Computed values

r2SCAN predicts that gadolinium oxyselenide (Gd2O2Se) in P-3m1 has a rate of change of the band gap with pressure of 22.6 meV/GPa, a computed volume deformation potential of the band gap aV of -2.56 eV, a computed aV (lowest direct gap) of -2.79 eV, a volume dependence of the magnetic moment, ∂ln m/∂ln V of 0.02 and an inverse volume compressibility of 113 GPa.
r2SCAN+rVV10 gives K2AgBaBr5 in Cmc21 a Vzz(Ag) of 9.13 ×10²¹ V/m², an EFG asymmetry (Ag) of 0.34, a Vzz(Ba) of 2.11 ×10²¹ V/m², an EFG asymmetry (Ba) of 0.20, a Ba NQCC (absolute value) of 12.1 MHz and a highest nuclear quadrupole resonance frequency of barium of 6.07 MHz.
r2SCAN predicts that YMg2Zn in F-43m has an Y 4d orbital occupancy per atom of 3.2, an EF-referenced center of mass of the occupied Y 4d partial DOS of -1.78 eV, a Zn 3d orbital occupancy per atom of 10 and an EF-referenced center of mass of the occupied Zn 3d partial DOS of -7.33 eV.
r2SCAN+U predicts that Li3Co3(PO4)4 in P1 has a fully spin-polarised energy range at the top of the valence band of 0.03 eV and an energy of the other spin channel's band edge above the conduction band minimum of 0.38 eV.
r2SCAN+rVV10 shifted to the HSE06 gap gives OsICl6 in C2/m a computed energy difference ΔE (absorption onset minus band gap) of 0.24 eV, an absorption threshold for vertical transitions at α = 10 μm⁻¹ of 1.91 eV, a direct-transition absorption coefficient α(589 nm) of 21 per μm and an ideal solar cell efficiency for a 0.5 μm thick absorber with direct absorption only of 24.5 %.
r2SCAN gives Y3RhCu3 in C2/m an electronic density of states at the Fermi level N(EF) of 0.61 per eV per atom.
r2SCAN predicts that Y5Ir2Zn in I4/mcm has a Vzz(Zn) of 0.86 ×10²¹ V/m², an EFG asymmetry (Zn) of 0.00, a Zn NQCC (absolute value) of 2.54 MHz and a highest nuclear quadrupole resonance frequency of zinc of 0.761 MHz.
r2SCAN+rVV10 gives Sn2Ge4Te7 in R-3m an electronic density of states at the Fermi level N(EF) of 0.40 per eV per atom.
r2SCAN gives BaSr6Mg2 in P4/mmm an atomic volume of 51.4 Å3/atom.
r2SCAN gives Ca2Au4Zn5 in Fmmm an intraband plasma frequency of 4.90 eV, an RMS Fermi velocity of 6.03 ×10⁵ m/s, a product of electrical resistivity ρ and carrier mean free path λ of 13.5 ×10⁻¹⁶ Ω m², a smallest intraband plasma frequency of 4.61 eV, an ωp,max of 5.35 eV and a ρλ product along the best axis of 11.1 ×10⁻¹⁶ Ω m².
r2SCAN predicts that Zr5Ru4Pt in P4/mmm has a CIE 1976 lightness of 74, a CIELAB a* of 2, a CIE 1976 b* coordinate of 2 and a colour coordinate C* (CIELAB) of 3.
r2SCAN gives Sc4CoRh2Zn in R-3m an electronic density of states at the Fermi level N(EF) of 0.39 per eV per atom.